Within rVV10, SrCaBi$_4$O$_8$ [Cm] is found to have a mean atomic volume of 18.0 Å3/atom.

Within PBEsol, Ca$_5$Bi$_2$O$_2$ [P4/mmm] (remark: doubtful) is found to have an ε$_s$ of 21.9.

Within HSE06, Sc$_6$AlN$_7$ [Immm] (+0.8% equibiaxial strain in (001)) is found to have a wavenumber of the lowest-lying optical phonon at the Brillouin zone centre (negative if imaginary) of -124.5 cm⁻¹.

MgInAlO4 [R3m] (+1% uniaxial strain along [0001]) was studied in PET-MAD-S 1.6+D3(BJ) (machine-learned potential), where its elastic strain energy equals 0.802 meV per atom and its uniaxial stress (+ tensile, − compressive) equals 2.251 GPa.

CaIrSn [P4/nmm] (at 6 gigapascals) was studied in r²SCAN+SOC, where its DOS within ~0.2 eV of E$_F$ equals 0.454 states/eV per atom.

theta-Ni$_2$Si was studied in r²SCAN (remark: without LO-TO splitting), where its top zone-centre optical mode equals 409 cm⁻¹.

Within r²SCAN, WSi$_5$C$_6$ [P3m1] (remark: without LO-TO splitting) is found to have a top zone-centre optical mode of 906 cm⁻¹.

GeN [Pnnm] was studied in LDA, where its mean atomic volume equals 14.4 Å3/atom.

Within PET-OMat-S (machine-learned potential), LaGe$_5$ [Immm] (+0.75% equibiaxial strain in (100)) is found to have a mean atomic volume of 21.8 Å3/atom.

Pd$_2$Au$_2$Sn [I4/mmm] was studied in PET-OMAD-S (machine-learned potential), where its C44 equals 39.70 GPa and its Poisson's ratio (Hill) equals 0.446.

Within MS2, CoBiS [Pmn2$_1$] (remark: doubtful: it includes the strain energy of another functional's geometry) is found to have a heat of formation of -0.29 eV/atom.

Within PBEsol, ScGaIn$_2$S$_6$ [Pm] (remark: without LO-TO splitting) is found to have a top zone-centre optical mode of 399 cm⁻¹.